DFT results

Q: What does PBEsol+DMFT give for NbTaSi₃C₅ [No. 156]?
A: The largest lasting moment of a d shell in the paramagnet is 0.092 μB, the largest instantaneous moment of a d shell is 1.627 μB and the mass enhancement of the quasiparticles is 1.024.